Formula, Space group, System, Theory, Zero-frequency IPA refractive index n(0), Δn(ω→0) in the IPA
clinokurchatovite (CaMgB2O5), -, "gap: HSE06, wavelength: 589, thickness: 500", "r²SCAN with independent particles and HSE06's gap, at long wavelengths", 1.65, 0.040
Ga2SnTe, I-42d, "gap: HSE06, wavelength: 193, thickness: 500", "r²SCAN+rVV10 with independent particles and HSE06's gap, at long wavelengths", 3.82, 0.071